C$_{2}$HfW$_{2}$ [R$\bar{3}$m], boron-for-carbon substitution (B$_{C}$), sublattice concentration 1/14 by hybrid DFT (HSE06) -> ΔE$_{sub}$ 0.15 eV
C$_{2}$Co$_{2}$Sr [I4/mmm], nickel-for-cobalt substitution (Ni$_{Co}$), sublattice concentration 1/10 by mBEEF -> density of states N(E) averaged over approximately E$_{F}$ ± 0.4 eV 0.278 states/eV per atom